Computed values

| compound | symmetry | functional | average distance from the S site to its 4 nearest neighbors [angstrom] |
|---|---|---|---|
| SSi3O8 | C2, #5 | PBEsol | 1.722 |
| Sn3GeS4 | Cm, #8 | rev-vdW-DF2 | 2.712 |